DFT results

Ru4ThK2Si2P2 in I4/mmm, no. 139; r²SCAN+rVV10; density: 5.39 g/cm^3; cohesive energy (E_coh): 5.48 eV per atom; density of states at the Fermi energy: 0.395 per eV per atom
HgHSF(1 0 0) slab in P2_1/m, no. 11; HSE06, as a correction to r²SCAN+rVV10; HSE06 ionisation potential (IP) for the lowest-energy facet: 7.07 eV; electron affinity χ calculated with HSE06: 3.26 eV
InReFe2 in Cmcm, no. 63; r2SCAN meta-GGA (remark: the magnetic order is undecided); net magnetic moment μ: 1.37 Bohr magnetons per atom
SnZn2Ru4Ge in P4/mmm, no. 123; r²SCAN+rVV10; density: 10.77 g/cm^3; decomposition energy (negative if stable): 56 meV per atom; cohesive energy (E_coh): 4.83 eV per atom; density of states at the Fermi energy: 0.79 per eV per atom
YB3O6 in Ibam, no. 72; HSE06 hybrid DFT; V/N: 9.8 Å³/atom
TiMn2Sr6Ge3O18 in P4mm, no. 99; HSE06 hybrid DFT; calculated VBM–CBM gap: 1.83 eV
IrSrSi4 in Pmma, no. 51; DFT (PBEsol); V/N: 17.7 Å³/atom
PtNi2Co3(0 0 1) slab in C2/m, no. 12, slab: large; RPBE; RPBE adsorption energy of O: 1.23 eV
Cd3Se2S in Immm, no. 71; r²SCAN+rVV10; formation energy from the elements: -0.69 eV per atom
Ga9Zn2Ca2Na in Immm, no. 71, H interstitial; r2SCAN meta-GGA; interstitial hydrogen binding energy: -0.38 eV; volume change on inserting one H atom: 3.8 Å3; change in total magnetic moment of the cell on adding one H atom: 0.00 μ_B
Rb2PaTaO6 in P63/mmc; r2SCAN meta-GGA; formation energy from the elements: -3.09 eV per atom
CrCoO4 in R-3, no. 148; r²SCAN+U+rVV10; bulk modulus B: 12 GPa
MnP-type WP in Pnma; DFT-LDA; net magnetic moment μ: 0.00 Bohr magnetons per atom
CuLi2SbS4 in I-42m, no. 121; r²SCAN+rVV10; net magnetic moment μ: 0.00 Bohr magnetons per atom
In3AlAs4 in P-43m; r²SCAN+rVV10; formation energy from the elements: -0.41 eV per atom
Mo7V(1 0 2) slab in P4/mmm, no. 123; r2SCAN meta-GGA; γ_surf: 3.18 J/m^2
MgPdTeO6 in Pnc2; r2SCAN meta-GGA; formation energy from the elements: -1.31 eV per atom
Nb4Ga20SiO40 in C2/m, no. 12; HSE06 hybrid DFT; calculated VBM–CBM gap: 1.90 eV
V2AgO6 in P-1, no. 2; r²SCAN+U; net magnetic moment μ: 0.00 Bohr magnetons per atom
HfGe2(1 1 6) slab in I4_1/amd, no. 141; RPBE; RPBE adsorption energy of H: -0.02 eV
OsSbO4 in C2/c, no. 15; HSE06 hybrid DFT; calculated VBM–CBM gap: 1.02 eV
GaCo2Dy(0 0 1) slab in Pmma, no. 51; r2SCAN meta-GGA; γ_surf: 0.99 J/m^2
SnCr2F8 in P-1, no. 2; r2SCAN meta-GGA; elastic shear modulus: 21 GPa; E-modulus: 49 GPa
Zn3Hg in P6_3/mmc, no. 194; r2SCAN meta-GGA; formation energy from the elements: 0.09 eV per atom
Ca20PbHgSn6As6Se18 in P31m; r²SCAN+rVV10; net magnetic moment μ: 0.00 Bohr magnetons per atom
MgLi2Br4 in Fmmm, no. 69; r²SCAN+rVV10; V/N: 22.9 Å³/atom
ZnCo2S4 in Fd-3m; HSEsol; calculated VBM–CBM gap: 1.62 eV
Sc3Mn18Sn19 in Cm; r2SCAN meta-GGA (remark: the magnetic order is undecided); net magnetic moment μ: 0.14 Bohr magnetons per atom
Ir2Mg2Sc in I4/mmm, no. 139; r2SCAN meta-GGA; net magnetic moment μ: 0.00 Bohr magnetons per atom
CsGaSe2O8 in P-3, no. 147; r²SCAN+rVV10; elastic shear modulus: 24 GPa; E-modulus: 57 GPa
Al6La4SrO16 in Pm, no. 6; r2SCAN meta-GGA; net magnetic moment μ: 0.00 Bohr magnetons per atom
SnCaTe2(2 1 0) slab in P4/mmm, no. 123; r²SCAN+rVV10; γ_surf: 0.50 J/m^2